Calculated properties

With r²SCAN+rVV10, we obtain for Ba2AuZn in R3m a bulk modulus B of 18 GPa.